formula, case, functional, remark, result
decomposition of adsorbed Zn(C2H5)Cl to adsorbed ZnCl and adsorbed C2H5 on the Ru(0001) surface, -, r2SCAN+rVV10//rev-vdW-DF2, "the same calculation in rev-vdW-DF2 missed its lab check; only an estimate, as no saddle converged; a reactant or product has no intact minimum", transition-state energy referenced to the vapor-phase reactant -0.37 eV
reaction Mo(CH2CHCH2)Cp(CO)2* → Mo(cyclo[CCHCHCHCH])(CH2CHCH2)(CO)2* + H* on Mo(110) precovered with 1.7 CH2CHCH2 per nm², 1.75 nm² of surface per periodic cell, r2SCAN+rVV10//rev-vdW-DF2, the same calculation in rev-vdW-DF2 missed its lab check on clean surfaces' barriers, "transition-state energy referenced to the vapor-phase reactant -4.11 eV; change in transition-state energy from the clean surface, with both energies relative to the gas 0.53 eV"
the reaction HI* → H* + I* on Rh(111) precovered with 6.0 I per nm², 1.01 nm² cell, rev-vdW-DF2, this method missed its lab check on clean surfaces' barriers; any barrier to entering the layer is left out; the saddle is mainly another motion than the bond's breaking, transition-state energy referenced to the vapor-phase reactant -0.39 eV